Computed values

RbScS₂ (R-3m) by r2SCAN meta-GGA -> ω_LO,max 369 cm^-1
platinum tetrafluoride (PtF₄) (Fdd2) by r2SCAN meta-GGA -> maximum longitudinal piezoelectric coefficient e_33* 0.31 C/m2, largest longitudinal piezoelectric charge coefficient 5.9 pC/N, largest piezoelectric shear constant d 6.5 pC/N, absolute value of the hydrostatic piezoelectric charge coefficient 8.7 pC/N, largest longitudinal piezoelectric voltage constant 178 mV m/N, largest squared thickness coupling factor 7.2 %